Calculated properties

formula	symmetry	functional	remark	energy of mixing from Pd and Rh in the Fm-3m structure [meV/atom]
tetragonal PdRh	P4/mmm, No. 123	revPBE	doubtful: it includes the strain energy of another functional's geometry	106.5